Computed values

Compound & Space group & Method & net magnetic moment μ [μB/atom] \\
\hline
O$_{12}$P$_{4}$Si & Pbcn & r²SCAN & 0.00 \\
Bi$_{2}$FeGaO$_{6}$ & P1 & r2SCAN+U & 0.00 \\
FeGaMn & Pnma & r²SCAN & 1.92 \\
Zn2Al2S5 & C2 & HSE06 & 0.00 \\